Calculated properties

* α-cristobalite SiO2 (101) with a trimethylsiloxy grafting density of 2.4 nm⁻² and a surface OH density of 2.4 nm⁻², reacted butanal (turned into C5H11O (with CH3 from the slab, on Si)), coverage 0.61 per nm²: r2SCAN on r2SCAN+rVV10 geometries (remark: one of several forms of this termination; other products may be lower) adsorption-induced vacuum level shift ΔE_vac (relative to the surface without adsorbate) 0.06 eV
* amorphous InGaZnO4 of low density (5.53 g/cm³), In atom (bonded to 5 O; 3.85 Å from the defect) at an O vacancy holding one H (charge +1; as H on metal; the missing O was bonded to 1 In and 2 Zn; nearest metals Zn at 1.5 Å, Zn at 1.6 Å, In at 2.5 Å, Ga at 2.9 Å and Zn at 3.4 Å): r²SCAN (remark: not checked against measurements; a learned potential made the glass; without the cell's charged background, about 0.2 eV higher per unit of positive charge; with the core hole its sign may differ) initial-state In 1s core-level shift (CLS) from the mean In binding energy in the defect-free film -0.19 eV, initial-state ΔBE(In 1s) vs. the same atom without the defect 0.07 eV
* monoclinic HfO2(001) after amination, with bridge-bonded NH2 at 3.8 nm⁻² and bridge-bonded OH at 3.8 nm⁻², surface Hf atom (bonded to 5 O and N, and to Cl of the adsorbate; 1.2 Å below the adsorbate-free surface's top heavy atom) beside reacted SiMe3Cl (split into C3H9Si (on N) and Cl (on Hf)), coverage 0.95 per nm²: PBEsol ΔSCF on r2SCAN+rVV10 geometries (remark: its lab check passed, but had no case like this; the surface is metastable, as it has a lower form; other products may be lower; less sure for a transition metal in a compound) Hf 4f7/2 CLS relative to the substrate component -0.22 eV
* Ru [P63/mmc], jump of one solute Ti atom into a neighboring Ru vacancy, 2.64 Å jump with fractional vector 0.33, 0.67, 0.5: LAK + a wind-force scattering model (remark: the same calculation in r2SCAN missed its lab check; its sign is often wrong in transition metals) electron-wind coefficient K = Z*_wind ρ for current along the jump (negative for a push along the electron flow) 92 μΩ-cm
* gaseous RuF6⁻, quartet, anion of: ruthenium hexafluoride: ωB97X-D3(BJ) q_Hirshfeld(Ru) 0.85 e, Hirshfeld charge q(F) per atom -0.31 e, Hirshfeld spin density on Ru 2.22, Hirshfeld ρ_s per F atom 0.13
* oxidation of the Ge–Si bond in the SiGe cluster model Ge(GeH3)2(OH)-SiH3 by HO2⁻ in water, 3 further explicit waters, etchant at 1 mol/L, multistep oxidation: ωB97M-V/SMD//B3LYP-D4 (remark: this method missed its lab check; no saddle was found, so a constrained structure stands in for it) ΔG_TS2 relative to the free reactants (Ge-Si breaking, T = 25 °C) 9.1 kJ mol⁻¹